DFT results

Formula & Symmetry & Method & Result \\
\hline
Ba$_{6}$S$_{14}$Zn$_{6}$Zr & I4/mcm & r2SCAN+rVV10 & mean force-constant self-term for Ba 60 N/m; mean force-constant self-term for Zn 118 N/m; mean force-constant self-term for Zr 180 N/m; mean force-constant self-term for S 111 N/m \\
FeO$_{8}$P$_{2}$Zn$_{2}$ & P$\bar{1}$ & r2SCAN+U & mean force-constant self-term for Zn 189 N/m; mean force-constant self-term for Fe 136 N/m; mean force-constant self-term for P 1013 N/m; mean force-constant self-term for O 349 N/m \\
AsBa$_{2}$LaO$_{6}$ & Fm$\bar{3}$m & DFT (r2SCAN) & mean force-constant self-term for Ba 86 N/m; mean force-constant self-term for La 248 N/m; mean force-constant self-term for As 494 N/m; mean force-constant self-term for O 173 N/m \\
Ba4CoNbO8 & Cmmm & r2SCAN+U & mean force-constant self-term for Ba 110 N/m; mean force-constant self-term for Co 204 N/m; mean force-constant self-term for Nb 445 N/m; mean force-constant self-term for O 141 N/m \\
CuGa3As2Te2 & P-4m2 & r2SCAN+rVV10 & mean force-constant self-term for Cu 86 N/m; mean force-constant self-term for Ga 139 N/m; mean force-constant self-term for As 170 N/m; mean force-constant self-term for Te 148 N/m \\
A-site-ordered perovskite Cu$_{3}$Fe$_{4}$O$_{12}$Y & - & r2SCAN+U & mean force-constant self-term for Y 108 N/m; mean force-constant self-term for Cu 360 N/m; mean force-constant self-term for Fe 243 N/m; mean force-constant self-term for O 206 N/m \\
IrS$_{6}$Sb$_{3}$ & P2$_{1}$/m & r2SCAN+rVV10 & mean force-constant self-term for Ir 303 N/m; mean force-constant self-term for Sb 123 N/m; mean force-constant self-term for S 129 N/m \\
silver thioarsenate & Pmn2$_{1}$ & DFT (r2SCAN) & mean force-constant self-term for Ag 43 N/m; mean force-constant self-term for As 266 N/m; mean force-constant self-term for S 123 N/m \\
Tm2O2(CN2) & P-3m1 & DFT (r2SCAN) & mean force-constant self-term for Tm 265 N/m; mean force-constant self-term for C 877 N/m; mean force-constant self-term for O 220 N/m; mean force-constant self-term for N 496 N/m \\
Ba$_{3}$F$_{3}$Se & R$\bar{3}$ & r2SCAN+rVV10 & mean force-constant self-term for Ba 81 N/m; mean force-constant self-term for Se 70 N/m; mean force-constant self-term for F 44 N/m \\
Co7O2(AsO6)(AsO4) & Imma & r2SCAN+U & mean force-constant self-term for Co 181 N/m; mean force-constant self-term for As 632 N/m; mean force-constant self-term for O 228 N/m \\
Sb$_{3}$ZnZr$_{5}$ & P6$_{3}$/mcm & DFT (r2SCAN) & mean force-constant self-term for Zr 153 N/m; mean force-constant self-term for Zn 120 N/m; mean force-constant self-term for Sb 150 N/m \\